Calculated properties

crystal & symmetry & case & functional & remark & total magnetic moment per cell [μB] & maximum spin magnetic moment on a single atom [μB] \\
\hline
CrCaF$_{5}$ & C2/m, no. 12 & Cr-site Fe (site 1 of 2), substitution level 1/4 & r2SCAN meta-GGA & - & 1.999 & 4.275 \\
Zn$_{7}$NbSe$_{8}$ & Cm, no. 8 & pair in the close arrangement & BEEF-vdW & doubtful: the moment doesn't fit the electron count, so bands are partly filled on this k-mesh & 2.189 & 0.863 \\
InCd$_{2}$NaS$_{4}$ & I-42m, no. 121 & neutral Na antisite on the In site, 32-atom simulation cell & DFT-LDA & doubtful: the moment doesn't fit the electron count, so bands are partly filled on this k-mesh & 1.759 & 0.168 \\
Y$_{2}$FrF$_{7}$ & Cmmm, no. 65 & F-site O (site 2 of 3), substitution level 1/21 & r2SCAN meta-GGA & - & 1 & 0.896 \\
WO$_{3}$ & P-42$_{1}$m, no. 113 & W-site In, substitution level 1/8 & DFT (PBEsol) & doubtful: the cell isn't fully relaxed & 2.991 & 0.710 \\
double perovskite UMgBa$_{2}$O$_{6}$ & - & Mg-site In, substitution level 1/4 & optB86b-vdW+U & - & 0.997 & 1.079 \\
Cr$_{2}$ZnBaO$_{8}$ & R-3, no. 148 & neutral missing Ba atom, 48-atom simulation cell & SCAN+rVV10 & - & 2 & 0.135 \\
IrCaNaH$_{6}$ & F-43m, no. 216 & neutral missing Na atom, 72-atom simulation cell & r²SCAN+D3(BJ)-ATM & - & 1 & 0.096 \\